Simulation summary

The reaction Si-H + HCl → Si-Cl + H2 of one molecule with one Si-H bond in hydrogenated a-Si containing 10 atomic percent hydrogen (represented by H12Si108) (one bond of length 1.5 Å picked for a low product, attacked Si linked to 1 H and 3 Si, leaving H linked to 1 Si) was studied in rev-vdW-DF2 on r2SCAN+rVV10 geometries (remark: not checked against measurements; a learned potential made the glass; some cells of the glass have a lower form), where its insertion energy of the intact molecule from the gas phase to a site beside the bond in the empty glass equals 0.15 eV.